Calculated properties

## CaMgV2O7 (C2)
r²SCAN+D3(BJ)-ATM results
remark: doubtful
hole mass (harmonic mean over directions): 4.238 m_e

## AlLu<sub>3</sub>O<sub>6</sub> (R3), P = 9 GPa
GGA-PBEsol results
remark: doubtful
hole mass (harmonic mean over directions): 1.350 m_e

## NaSScSe (R3m)
optB88-vdW results
hole mass (harmonic mean over directions): 0.453 m_e

## KH2PO3S (Cm), +2% biaxial strain in the (001) plane
GGA-PBEsol results
remark: doubtful
hole mass (harmonic mean over directions): 7.113 m_e

## Ba<sub>2</sub>O<sub>7</sub>P<sub>2</sub> (C2/m)
r2SCAN meta-GGA results
remark: doubtful
hole mass (harmonic mean over directions): 2.877 m_e

## AlKSe<sub>2</sub> (I4/mcm), (001)-plane biaxial strain: -1.2%
GGA-PBEsol results
remark: doubtful
hole mass (harmonic mean over directions): 0.757 m_e

## C<sub>4</sub>Ga<sub>4</sub>Si (P6<sub>3</sub>mc), (0001)-plane biaxial strain: +1.5%
GLLB-SC results
hole mass (harmonic mean over directions): 0.465 m_e

## Bi<sub>2</sub>CN<sub>2</sub>O<sub>2</sub> (P-3m1)
r2SCAN meta-GGA results
hole mass (harmonic mean over directions): 0.994 m_e
shear modulus (Hill average): 25.16 GPa
Young's modulus (Hill average): 69.94 GPa
elastic constant C11: 141.3 GPa
elastic constant C12: 74.97 GPa

## NOP (Cc)
WC results
hole mass (harmonic mean over directions): 1.360 m_e

## ordered Cd<sub>0.25</sub>Hg<sub>0.5</sub>Zn<sub>0.25</sub>S (P1)
r2SCAN meta-GGA results
hole mass (harmonic mean over directions): 0.235 m_e
energy relative to the I-42m order: 7.710 meV/atom

## Lu<sub>2</sub>O<sub>7</sub>Pt<sub>2</sub> (Fd-3m), (111)-plane biaxial strain: -2.4%
mBJ results
hole mass (harmonic mean over directions): 1.804 m_e

## In<sub>3</sub>SSe<sub>2</sub> (P3m1)
optB88-vdW results
hole mass (harmonic mean over directions): 0.215 m_e

## AlBGa<sub>4</sub>P<sub>4</sub>Sb<sub>2</sub> (Cm), lattice parameters set to Ga<sub>4</sub>AlBAs<sub>4</sub>Sb<sub>2</sub> values
r2SCAN meta-GGA results
hole mass (harmonic mean over directions): 0.158 m_e

## In<sub>2</sub>O<sub>6</sub>PbSn (R-3), P = 6 GPa
DFT-LDA results
remark: doubtful
hole mass (harmonic mean over directions): 1.498 m_e

## CaMgRb<sub>2</sub>Sb<sub>2</sub> (P-4m2), +1% [001] uniaxial strain, lateral dimensions fixed
HSE06 hybrid DFT results
remark: doubtful
hole mass (harmonic mean over directions): 0.792 m_e

## C<sub>50</sub>H<sub>48</sub>N<sub>6</sub>Se<sub>2</sub> (P-1)
rVV10 results
remark: doubtful
hole mass (harmonic mean over directions): 2.494 m_e